Computed values

aluminum vanadate(001) [#12], 12.1 Å film by HSE06 => theoretical smallest direct gap 3.592 eV
VSe2H, neutral V vacancy in a sheet, 48-atom cell by r²SCAN => work function 5.66 eV
ZnScLa₂ [#99] by SevenNet-l3i5 (machine-learned potential) => energy of formation -0.18 eV/atom
BiCuSr(11-20) [#187], 4.5 Å film by PBEsol => electron affinity 2.95 eV
RuCrNb₂N₂(110) [#99], 6.4 Å film by PBEsol => density of states within about 0.2 eV of the Fermi level 0.797 states/eV per atom
La₃O₈ [#162] by PBEsol => density of states within about 0.4 eV of the Fermi level 1.629 states/eV per atom
NiPd₄Mg₅(101) [#123], 11.8 Å film by LDA => work function 3.63 eV
Ni₂Co₂Ru₃Fe [#42] by PBEsol => volume 11.6 Å³/atom
GaInSTe [#164] by HSE06+D3 => lattice constant a 3.947 Å, lattice constant c 16.90 Å, density 5.013 g/cm³, mean distance to the nearest neighbour 2.570 Å, mean spacing of the layers 8.450 Å
HgZnCd₂Se₂Te₂ [#8] by Stillinger-Weber (force field) => shear modulus (Hill average) 20.67 GPa, Young's modulus (Hill average) 54.40 GPa, highest zone-centre vibration of the computed cell 290.4 cm⁻¹, energy of mixing from CdZnSeTe and CdHgSeTe in the R3m structure -0.532 meV/atom, Poisson's ratio (Hill average) 0.316, longitudinal speed of sound in a polycrystal 3.467 km/s
Ti₂Zr₃Sb₃ [#193] by OFR2 => density of states within about 0.4 eV of the Fermi level 0.894 states/eV per atom
TaHfN₂ [#164], tin substitutional on hafnium, 1 in 9 by PET-OMAD-S (machine-learned potential) => substitution energy 4.55 eV
Pd₂Zr₃Hf [#99], platinum substitutional on palladium (next to 8 Zr), 1 in 8 by r²SCAN => substitution energy -0.90 eV
Sn₂Ir₂Ca [#129], neutral tin-on-iridium antisite (5-fold site), 30-atom cell, from the pure elements by optB86b-vdW (remark: doubtful: it includes the strain energy of another functional's geometry) => defect formation energy 1.05 eV
SnTi₄Te₈ [#166] by r²SCAN => lattice constant a 7.695 Å, lattice constant c 22.86 Å
NiAs-type SnIr by r2SCAN+SOC => density of states within about 0.4 eV of the Fermi level 0.447 states/eV per atom